Simulation summary

At the r2SCAN meta-GGA level, CaFeLaO6V (Pc) shows an elongation of the Wulff shape of 1.03, a particle flatness (Wulff model) of 1.036, a Wulff-averaged surface energy of 1.13 J/m^2, a formation energy of a 5-nanometer particle of -2.790 eV atom⁻¹ and a sphericity of the equilibrium crystal shape of 0.95. At the r2SCAN meta-GGA level, ScHfGaGe3 (Amm2) shows an elongation of the Wulff shape of 1.01, a particle flatness (Wulff model) of 1.09, a fraction of the Wulff shape covered by the predominant {hkl} family of 30 %, a Wulff-averaged surface energy of 1.24 J/m^2, a formation energy of a 5-nanometer particle of -0.360 eV atom⁻¹ and a sphericity of the equilibrium crystal shape of 0.95. At the r2SCAN meta-GGA level, V4Zn5 (I4/mmm) shows an elongation of the Wulff shape of 1.07, a particle flatness (Wulff model) of 1, a fraction of the Wulff shape covered by the predominant {hkl} family of 33 %, a Wulff-averaged surface energy of 1.78 J/m^2, a formation energy of a 5-nanometer particle of 0.110 eV atom⁻¹ and a sphericity of the equilibrium crystal shape of 0.95. According to r²SCAN+U, BaSr3Ti4O12 (P4/mmm) has an elongation of the Wulff shape of 1, a particle flatness (Wulff model) of 1.07, a fraction of the Wulff shape covered by the predominant {hkl} family of 29 %, a Wulff-averaged surface energy of 1.26 J/m^2, a formation energy of a 5-nanometer particle of -3.319 eV atom⁻¹ and a sphericity of the equilibrium crystal shape of 0.92. At the r²SCAN+rVV10 level, CuO3Sr2 (Immm) shows an elongation of the Wulff shape of 1.05, a particle flatness (Wulff model) of 1.185, a fraction of the Wulff shape covered by the predominant {hkl} family of 37 %, a Wulff-averaged surface energy of 1.03 J/m^2, a formation energy of a 5-nanometer particle of -2.250 eV atom⁻¹ and a sphericity of the equilibrium crystal shape of 0.87. According to r2SCAN meta-GGA, NZnZr3 (Cmcm) has an elongation of the Wulff shape of 1, a particle flatness (Wulff model) of 1.14, a fraction of the Wulff shape covered by the predominant {hkl} family of 26.1 %, a Wulff-averaged surface energy of 1.92 J/m^2, a formation energy of a 5-nanometer particle of -0.753 eV atom⁻¹ and a sphericity of the equilibrium crystal shape of 0.95. According to r2SCAN meta-GGA, AlB2-type B2Mg (P6/mmm) has an elongation of the Wulff shape of 1, a particle flatness (Wulff model) of 1.15, a fraction of the Wulff shape covered by the predominant {hkl} family of 46 %, a Wulff-averaged surface energy of 1.967 J/m^2, a formation energy of a 5-nanometer particle of -0.035 eV atom⁻¹ and a sphericity of the equilibrium crystal shape of 0.96. At the r2SCAN meta-GGA level, Hf3Sc (P63/mmc) shows an elongation of the Wulff shape of 1.08, a particle flatness (Wulff model) of 1, a fraction of the Wulff shape covered by the predominant {hkl} family of 41 %, a Wulff-averaged surface energy of 1.87 J/m^2, a formation energy of a 5-nanometer particle of 0.333 eV atom⁻¹ and a sphericity of the equilibrium crystal shape of 0.97. According to r2SCAN meta-GGA, Zr4NbNi4P4 (I4/m) has an elongation of the Wulff shape of 1.08, a particle flatness (Wulff model) of 1, a fraction of the Wulff shape covered by the predominant {hkl} family of 28 %, a Wulff-averaged surface energy of 2.00 J/m^2, a formation energy of a 5-nanometer particle of -0.902 eV atom⁻¹ and a sphericity of the equilibrium crystal shape of 0.96. At the r2SCAN meta-GGA level, MoO6Sr4 (R-3c) shows an elongation of the Wulff shape of 1.245, a particle flatness (Wulff model) of 1, a Wulff-averaged surface energy of 0.95 J/m^2 and a formation energy of a 5-nanometer particle of -2.665 eV atom⁻¹. According to r2SCAN meta-GGA, CoFeZr (Imma) has an elongation of the Wulff shape of 1.022, a particle flatness (Wulff model) of 1, a fraction of the Wulff shape covered by the predominant {hkl} family of 29 %, a Wulff-averaged surface energy of 2.32 J/m^2, a formation energy of a 5-nanometer particle of 0.048 eV atom⁻¹ and a sphericity of the equilibrium crystal shape of 0.98. At the r2SCAN meta-GGA level, SbSc4Te3 (I4/mmm) shows an elongation of the Wulff shape of 1, a particle flatness (Wulff model) of 1.134, a fraction of the Wulff shape covered by the predominant {hkl} family of 64 %, a Wulff-averaged surface energy of 0.44 J/m^2 and a formation energy of a 5-nanometer particle of -1.151 eV atom⁻¹. According to r2SCAN meta-GGA, NbO4Ru (I41md) has an elongation of the Wulff shape of 1.31, a particle flatness (Wulff model) of 1, a fraction of the Wulff shape covered by the predominant {hkl} family of 54 %, a Wulff-averaged surface energy of 1.261 J/m^2, a formation energy of a 5-nanometer particle of -1.996 eV atom⁻¹ and a sphericity of the equilibrium crystal shape of 0.89. According to r2SCAN meta-GGA, N4ScZr4 (I4/m) has an elongation of the Wulff shape of 1, a particle flatness (Wulff model) of 1.03, a fraction of the Wulff shape covered by the predominant {hkl} family of 60 %, a Wulff-averaged surface energy of 1.607 J/m^2, a formation energy of a 5-nanometer particle of -1.589 eV atom⁻¹ and a sphericity of the equilibrium crystal shape of 0.82. According to r²SCAN+rVV10, AlCo4Mn3 (I4/mmm) has an elongation of the Wulff shape of 1, a particle flatness (Wulff model) of 1.01, a Wulff-averaged surface energy of 2.722 J/m^2, a formation energy of a 5-nanometer particle of -0.004 eV atom⁻¹ and a sphericity of the equilibrium crystal shape of 0.97. According to r²SCAN+rVV10, anti-CdI2-type Ti2O (P-3m1) has an elongation of the Wulff shape of 1, a particle flatness (Wulff model) of 1.082, a Wulff-averaged surface energy of 2.20 J/m^2, a formation energy of a 5-nanometer particle of -1.810 eV atom⁻¹ and a sphericity of the equilibrium crystal shape of 0.91. According to r2SCAN meta-GGA, Sc2MgHf (P4/mmm) has an elongation of the Wulff shape of 1, a particle flatness (Wulff model) of 1.22, a fraction of the Wulff shape covered by the predominant {hkl} family of 26 %, a Wulff-averaged surface energy of 1.29 J/m^2, a formation energy of a 5-nanometer particle of 0.224 eV atom⁻¹ and a sphericity of the equilibrium crystal shape of 0.94. According to r2SCAN meta-GGA, Ta4FeGa (P4/mcc) has an elongation of the Wulff shape of 1.05, a particle flatness (Wulff model) of 1, a Wulff-averaged surface energy of 2.619 J/m^2, a formation energy of a 5-nanometer particle of 0.169 eV atom⁻¹ and a sphericity of the equilibrium crystal shape of 0.97. According to r2SCAN meta-GGA, Y4BBr5 (C2/m) has an elongation of the Wulff shape of 2.88, a particle flatness (Wulff model) of 1.594, a fraction of the Wulff shape covered by the predominant {hkl} family of 54 %, a Wulff-averaged surface energy of 0.22 J/m^2, a formation energy of a 5-nanometer particle of -1.582 eV atom⁻¹ and a sphericity of the equilibrium crystal shape of 0.69. At the r2SCAN meta-GGA level, Sc2Hf3N4 (P-3m1) shows an elongation of the Wulff shape of 1.09, a particle flatness (Wulff model) of 1, a fraction of the Wulff shape covered by the predominant {hkl} family of 98 %, a Wulff-averaged surface energy of 1.603 J/m^2, a formation energy of a 5-nanometer particle of -1.698 eV atom⁻¹ and a sphericity of the equilibrium crystal shape of 0.81. At the r²SCAN+rVV10 level, Nb12Se16Zn (P-1) (remark: with most of the surface rearranged) shows an elongation of the Wulff shape of 1.18, a particle flatness (Wulff model) of 1.09, a fraction of the Wulff shape covered by the predominant {hkl} family of 15 %, a Wulff-averaged surface energy of 0.89 J/m^2, a formation energy of a 5-nanometer particle of -0.812 eV atom⁻¹ and a sphericity of the equilibrium crystal shape of 0.93. At the r²SCAN+rVV10 level, Hf2InTc (P4/mmm) shows an elongation of the Wulff shape of 1, a particle flatness (Wulff model) of 1.26, a fraction of the Wulff shape covered by the predominant {hkl} family of 25 %, a Wulff-averaged surface energy of 2.06 J/m^2, a formation energy of a 5-nanometer particle of -0.153 eV atom⁻¹ and a sphericity of the equilibrium crystal shape of 0.94. At the r²SCAN+rVV10 level, In2BiSb (I-42d) shows an elongation of the Wulff shape of 1.01, a particle flatness (Wulff model) of 1, a Wulff-averaged surface energy of 0.50 J/m^2, a formation energy of a 5-nanometer particle of 0.026 eV atom⁻¹ and a sphericity of the equilibrium crystal shape of 0.94. According to r²SCAN+rVV10, K4ZrS4 (P42/nmc) has an elongation of the Wulff shape of 1.87, a particle flatness (Wulff model) of 1, a fraction of the Wulff shape covered by the predominant {hkl} family of 73 %, a Wulff-averaged surface energy of 0.29 J/m^2, a formation energy of a 5-nanometer particle of -1.517 eV atom⁻¹ and a sphericity of the equilibrium crystal shape of 0.83.